| crystal | case | theory | remark | result |
|---|---|---|---|---|
| tetragonal germania | Si–vacancy pair moving on the Ge sublattice, path: the lowest for long-range travel along one line, charge -4 | GGA-PBEsol | a rival form or path lies close; not checked against measurements | lowest eigenvalue of the saddle-point elastic dipole tensor relative to the orientation-averaged ground state (positive for lattice expansion) -3.9 eV; intermediate principal value of the saddle-point elastic dipole tensor relative to the orientation-averaged ground state (positive = expansive) 6.4 eV; largest principal value of the saddle-point elastic dipole tensor relative to the orientationally averaged ground-state dipole tensor (positive for lattice expansion) 20.7 eV |
| a-InGaZnO4 cooled at a rate of 3 × 10¹² K/s | O atom (bonded to 1 In and 3 Zn at 1.90 to 2.39 Å), quenched structure 1, no defects | LAK on r2SCAN geometries | such values missed their lab check; a learned potential made the glass; the sign means little, as η is near 1 | electric quadrupole coupling constant C_Q of the O-17 nucleus -3.14 MHz |